Calculated properties

α-AlF3(01-12) at its fivefold site, reaction Al* + 3 F* + 3 H2(g) → Al vacancy + AlH3(g) + 3 HF(g) at a top Al atom (originally bonded to 5 F), 1.92 nm² cell; HSE06-D3(BJ)//r2SCAN+rVV10 (remark: r2SCAN+rVV10 missed its lab check on which materials etch); overall reaction energy per atom removed: 10.05 eV
amorphous AlOF, reaction Al* + 3 F* + 3 H(Me2amd)(g) → Al vacancy + Al(Me2amd)3(g) + 3 HF(g) (Me2amd = N,N'-dimethylacetamidinate) at a top Al atom (originally bonded to 4 F and 2 O), in a rebuilt form of the surface, 1.39 nm² cell; rev-vdW-DF2//r2SCAN+rVV10 (remark: r2SCAN+rVV10 missed its lab check on which materials etch; one site of one small amorphous model); overall reaction energy per atom removed: 5.59 eV
clean In$_{2}$O$_{3}$(111) slab with the bixbyite structure, reaction In* + 3 Hdmae(g) → In vacancy holding 3 H + In(dmae)3(g) (dmae = 2-dimethylaminoethoxide) at a top In atom (originally bonded to 5 O), 1.78 nm² cell; HSE06-D3(BJ)//r2SCAN+rVV10 (remark: r2SCAN+rVV10 missed its lab check on which materials etch; the last uptake includes an O atom's return to its site); overall reaction energy per atom removed: -0.12 eV
HfF$_{4}$ (bulk) (C2/c), etch reaction HfF4(s) + H2(g) → HfHF3(g) + HF(g); rev-vdW-DF2//r2SCAN+rVV10 (remark: only r2SCAN+rVV10 has a lab check's verdict); overall reaction energy per atom removed: 4.06 eV
ZrF$_{4}$ (β polymorph), ($\bar{1}$11) surface, reaction Zr* + 4 F* + 2 HCOOH(g) → Zr vacancy + ZrF2(HCOO)2(g) + 2 HF(g) at a top Zr atom (originally bonded to 6 F), 1.80 nm² cell; r2SCAN+rVV10 (remark: this method missed its lab check on which materials etch); overall reaction energy per atom removed: 3.13 eV
fluorinated α-Al$_{2}$O$_{3}$(0001) with 15.3 F/nm², reaction Al* + 3 F* + 2 Sn(acac)2(g) → Al vacancy + AlF(acac)2(g) + 2 SnF(acac)(g) at a top Al atom (originally bonded to 3 O and 3 F), 1.37 nm² cell; r2SCAN+rVV10 (remark: this method missed its lab check on which materials etch); overall reaction energy per atom removed: 3.29 eV
anatase TiO$_{2}$(101) fluorinated to 10.3 F per nm², reaction Ti* + 4 F* + 3 HCl(g) → Ti vacancy + TiFCl3(g) + 3 HF(g) at a top Ti atom (originally bonded to 4 O and 2 F), 1.16 nm² cell; r2SCAN+rVV10 (remark: this method missed its lab check on which materials etch); overall reaction energy per atom removed: 4.27 eV
(100) HfF$_{4}$ surface, reaction Hf* + 4 F* + 4 SiI4(g) → Hf vacancy + HfI4(g) + 4 SiFI3(g) at a top Hf atom (originally bonded to 6 F), 1.52 nm² cell; rev-vdW-DF2//r2SCAN+rVV10 (remark: r2SCAN+rVV10 missed its lab check on which materials etch); overall reaction energy per atom removed: 2.12 eV
(0001) LaF$_{3}$ surface, reaction La* + 3 F* + HI(g) → La vacancy + LaF2I(g) + HF(g) at a top La atom (originally bonded to 9 F), 1.33 nm² cell; rev-vdW-DF2//r2SCAN+rVV10 (remark: r2SCAN+rVV10 missed its lab check on which materials etch); overall reaction energy per atom removed: 5.41 eV
(010) YF$_{3}$ surface, reaction Y* + 3 F* + NH3(g) → Y vacancy + YF3(NH3)(g) at a top Y atom (originally bonded to 8 F), 1.66 nm² cell; RPBE//r2SCAN+rVV10 (remark: not checked against measurements); overall reaction energy per atom removed: 2.39 eV
GaF$_{3}$(01$\bar{1}$2) with an extra GaF$_{3}$ formula unit, reaction Ga* + 3 F* + CH4(g) → GaF2(CH3)(g) + HF(g) at the added Ga atom (originally bonded to 6 F), 2.01 nm² cell; r2SCAN+rVV10 (remark: this method missed its lab check on which materials etch); overall reaction energy per atom removed: 3.55 eV
a-HfO$_{2}$ surface, F surface density 6.7 nm⁻², reaction Hf* + 4 F* + Al(CH3)3(g) → Hf vacancy + HfF3(CH3)(g) + AlF(CH3)2(g) at a top Hf atom (originally bonded to 5 F and 1 O), 1.19 nm² cell; rev-vdW-DF2//r2SCAN+rVV10 (remark: r2SCAN+rVV10 missed its lab check on which materials etch; one patch of a glass that a learned potential made; the surface is metastable, as it has a lower form); overall reaction energy per atom removed: 3.51 eV
fluorinated monoclinic ZrO2(-111), with 18.0 F per nm², reaction Zr* + 4 F* + 4 H2(g) → Zr vacancy + ZrH4(g) + 4 HF(g) at a top Zr atom (originally bonded to already come out onto the surface, 6.4 Å from its site, and has 6 F), in a rebuilt form of the surface, 1.33 nm² cell; r2SCAN+rVV10 (remark: this method missed its lab check on which materials etch; the surface has many rebuilt forms, and lower ones may exist; the surface is metastable, as it has a lower form); overall reaction energy per atom removed: 12.22 eV
bulk CoCl2 (R-3m), etch reaction CoCl2(s) + Hacac(g) → CoCl(acac)(g) + HCl(g); r2SCAN+rVV10; overall reaction energy per atom removed: 1.91 eV
MgF2(110), reaction Mg* + 2 F* + NH3(g) → Mg vacancy + MgF2(NH3)(g) at a top Mg atom (originally bonded to 5 F), 1.58 nm² cell; rev-vdW-DF2//r2SCAN+rVV10 (remark: not checked against measurements); overall reaction energy per atom removed: 4.25 eV
InF3(01-12), reaction In* + 3 F* + SiH4(g) → In vacancy + InHF2(g) + SiH3F(g) at a top In atom (originally bonded to 6 F), 1.17 nm² cell; RPBE//r2SCAN+rVV10 (remark: r2SCAN+rVV10 missed its lab check on which materials etch); overall reaction energy per atom removed: 2.40 eV